With TM, we obtain for the (100) surface of Nb4N5 in I4/m (13.7 Å film) a DOS within ~0.2 eV of EF of 0.333 states/eV per atom.

With r²SCAN, we obtain for LiYbCu2P2(10-10) in P-3m1 (10.2 Å thick film) a γ_surf of 1.61 J m-2.

Calculations on Nb2Ir2GaSb in I-42d with r²SCAN (remark: doubtful) yield a CBM effective mass of 0.27 m_0.

Calculations on the V(Te)⁰ defect (site 2 of 2) in La8Ge3AsTe4 in R-3m (32 atoms per supercell) with r²SCAN yield a mean radial shift ⟨Δr⟩ of the defect's first neighbours (negative if inward) of 0.015 Å and a max. displacement of host atoms of 0.051 Å.

Calculations on CrCoGe in P63/mmc with r2SCAN+rVV10 yield a DOS within ~0.4 eV of EF of 0.562 states/eV per atom, a spin polarisation in the vicinity of the Fermi level of 22.93 % and a maximum atom-resolved spin moment of 2.842 μB.

Calculations on a (110) thin film of W2PtPd3 (~9 Å thick, indexed on the ordered crystal's axes) with PBEsol yield a DOS within ~0.2 eV of EF of 0.597 states/eV per atom.

With PBEsol+D3, we obtain for Rb2K2Cd2SnSi in Amm2 a formation energy of -0.10 eV per atom.

With TM, we obtain for a (110) film of IrPtGe4 (about 8 Å thick, with Pd for the outermost Ir) a work function φ of 4.75 eV.

With HSE06, we obtain for the Br(I) defect in a sheet of CaI2 (1/24 substitution) a conduction band minimum below the vacuum level of 2.36 eV.

Calculations on La2ScInO6(010) in P21/c (8.5 Å thick film) with r2SCAN+D3(BJ)-ATM yield a theoretical minimum direct band gap of 3.230 eV.

With PBEsol, we obtain for Li2MgZrSeS3 in Pm an orientationally averaged effective hole mass (harmonic average) of 0.676 m_0, a modulus of rigidity (Hill average) of 34.81 GPa, a Young's modulus (Voigt–Reuss–Hill average) of 86.06 GPa, a largest normal-mode wavenumber at the simulation cell's Brillouin-zone center of 353.1 1/cm, an enthalpy of mixing ΔH_mix from the P2/m end members Li2MgZrSe4 and Li2MgZrS4 of 10.14 meV atom⁻¹ and a Poisson's ratio (Hill) of 0.236.

With optB88-vdW, we obtain for the V(S)⁰ defect (next to 2 Hf and 1 Zr) in Hf2Zr2SnS10 in P-1 (vs. pure elements, 30 atoms/cell) (remark: doubtful: it includes the strain energy of another functional's geometry) an E_f of 3.21 eV.

With r2SCAN+D4, we obtain for the Al(Na)⁰ defect in Na2H4AlO4Cl in P4/nmm (48 atoms per supercell) (remark: doubtful: the cell's symmetry or starting geometry may have kept it from a lower structure) a theoretical largest eigenvalue gap in the neighborhood of the Fermi level of 4.814 eV and a theoretical electronic gap between occupied and empty levels of 0.000 eV.

With PBEsol, we obtain for NiSiP2 in P3m1 an elastic tensor component C13 of 75.20 GPa, an elastic tensor component C33 of 267.2 GPa, an elastic tensor component C44 of 39.90 GPa, a Poisson's ratio (Hill) of 0.318, a longitudinal wave velocity of the polycrystalline aggregate of 6.887 km s⁻¹ and an aggregate shear-wave velocity VS of 3.558 km s⁻¹.

With r²SCAN, we obtain for Sr2CuO2Br(11-20) in R-3m (4.0 Å thick film) a γ_surf of 0.64 J m-2.

With HSE03, we obtain for Pd2Bi(110) in Cmc21 (10.1 Å thick film) a work function φ of 4.32 eV.

With HISS, we obtain for La2ZnGa2 in C2/m a DOS within ~0.2 eV of EF of 0.383 states/eV per atom.

With r²SCAN, we obtain for Au8CuIn2 in Immm a DOS within ~0.4 eV of EF of 0.305 states/eV per atom.

With HISS, we obtain for a sheet of BiSbTe3 in Pmn21 (1 layer) a conduction band minimum below the vacuum level of 4.08 eV.

With PBEsol, we obtain for the Au(Sn)⁰ defect (next to 2 Sn) in Sr3AuSn3 in P-1 (28 atoms per supercell) a DOS within ~0.4 eV of EF of 0.429 states/eV per atom.

Calculations on Au7In6Sb2(0001) in P-3m1 (18.7 Å thick film) with HISS yield a work function φ of 3.95 eV.

Calculations on the O(i)⁰ defect in Lu5Tl3 in P63/mcm (32 atoms per supercell) with HSE03 yield a DOS within ~0.4 eV of EF of 0.656 states/eV per atom.

Calculations on MgHgTeSe in Pm with PBEsol yield an average volume per atom of 30.6 Å³ per atom.

Calculations on Hf substituting for Sc in Sc2In2AlN5 in R-3m (1 in 8) with SCAN+rVV10 yield a theoretical largest eigenvalue gap in the neighborhood of the Fermi level of 1.756 eV and a theoretical electronic gap between occupied and empty levels of 0.000 eV.